Computed values

Formula	Symmetry	Case	Method	Result
W5As4	I4/m	-	a learned potential, on slabs that it relaxed and DFT didn't	mean surface energy of the equilibrium shape, from slabs that a learned potential relaxed and DFT didn't 1.58 J/m²; share of the equilibrium shape on its main form of face, from slabs that a learned potential relaxed and DFT didn't 50 %; flatness of the equilibrium shape, from slabs that a learned potential relaxed and DFT didn't 1; elongation of the equilibrium shape, from slabs that a learned potential relaxed and DFT didn't 1.21; sphericity of the equilibrium shape, from slabs that a learned potential relaxed and DFT didn't 0.91
Ag2ZnSiTe4	I-42m	face: (0 0 1)	a learned potential, on slabs that it relaxed and DFT didn't	mean surface energy of the equilibrium shape, from slabs that a learned potential relaxed and DFT didn't 0.42 J/m²; share of the equilibrium shape on its main form of face, from slabs that a learned potential relaxed and DFT didn't 37 %; flatness of the equilibrium shape, from slabs that a learned potential relaxed and DFT didn't 1.14; elongation of the equilibrium shape, from slabs that a learned potential relaxed and DFT didn't 1; sphericity of the equilibrium shape, from slabs that a learned potential relaxed and DFT didn't 0.95; share of the equilibrium shape on {001}, from slabs that a learned potential relaxed and DFT didn't 14 %
Mo5Si3C	P63/mcm	face: (0 0 1)	a learned potential, on slabs that it relaxed and DFT didn't	mean surface energy of the equilibrium shape, from slabs that a learned potential relaxed and DFT didn't 2.74 J/m²; share of the equilibrium shape on its main form of face, from slabs that a learned potential relaxed and DFT didn't 35 %; flatness of the equilibrium shape, from slabs that a learned potential relaxed and DFT didn't 1.06; elongation of the equilibrium shape, from slabs that a learned potential relaxed and DFT didn't 1; sphericity of the equilibrium shape, from slabs that a learned potential relaxed and DFT didn't 0.98; share of the equilibrium shape on {001}, from slabs that a learned potential relaxed and DFT didn't 2 %
MgSb6	C2/m	-	a learned potential, on slabs that it relaxed and DFT didn't	mean surface energy of the equilibrium shape, from slabs that a learned potential relaxed and DFT didn't 0.35 J/m²; share of the equilibrium shape on its main form of face, from slabs that a learned potential relaxed and DFT didn't 24 %; flatness of the equilibrium shape, from slabs that a learned potential relaxed and DFT didn't 1.06; elongation of the equilibrium shape, from slabs that a learned potential relaxed and DFT didn't 1.15; sphericity of the equilibrium shape, from slabs that a learned potential relaxed and DFT didn't 0.93
SrMg4Te5	P2_13	-	a learned potential, on slabs that it relaxed and DFT didn't	mean surface energy of the equilibrium shape, from slabs that a learned potential relaxed and DFT didn't 0.45 J/m²; share of the equilibrium shape on its main form of face, from slabs that a learned potential relaxed and DFT didn't 43 %; flatness of the equilibrium shape, from slabs that a learned potential relaxed and DFT didn't 1; elongation of the equilibrium shape, from slabs that a learned potential relaxed and DFT didn't 1; sphericity of the equilibrium shape, from slabs that a learned potential relaxed and DFT didn't 0.95
BaMg4Te5	P2_13	-	a learned potential, on slabs that it relaxed and DFT didn't	mean surface energy of the equilibrium shape, from slabs that a learned potential relaxed and DFT didn't 0.43 J/m²; share of the equilibrium shape on its main form of face, from slabs that a learned potential relaxed and DFT didn't 50 %; flatness of the equilibrium shape, from slabs that a learned potential relaxed and DFT didn't 1; elongation of the equilibrium shape, from slabs that a learned potential relaxed and DFT didn't 1; sphericity of the equilibrium shape, from slabs that a learned potential relaxed and DFT didn't 0.96
Cs2Mo3Re3Sb3Se3	P-6	-	a learned potential, on slabs that it relaxed and DFT didn't	mean surface energy of the equilibrium shape, from slabs that a learned potential relaxed and DFT didn't 0.35 J/m²; share of the equilibrium shape on its main form of face, from slabs that a learned potential relaxed and DFT didn't 85 %; flatness of the equilibrium shape, from slabs that a learned potential relaxed and DFT didn't 1; elongation of the equilibrium shape, from slabs that a learned potential relaxed and DFT didn't 4.02; sphericity of the equilibrium shape, from slabs that a learned potential relaxed and DFT didn't 0.75
Nb4CuGe3	I4/mcm	face: (0 0 1)	a learned potential, on slabs that it relaxed and DFT didn't	mean surface energy of the equilibrium shape, from slabs that a learned potential relaxed and DFT didn't 2.26 J/m²; share of the equilibrium shape on its main form of face, from slabs that a learned potential relaxed and DFT didn't 31 %; flatness of the equilibrium shape, from slabs that a learned potential relaxed and DFT didn't 1.05; elongation of the equilibrium shape, from slabs that a learned potential relaxed and DFT didn't 1; sphericity of the equilibrium shape, from slabs that a learned potential relaxed and DFT didn't 0.98; share of the equilibrium shape on {001}, from slabs that a learned potential relaxed and DFT didn't 2 %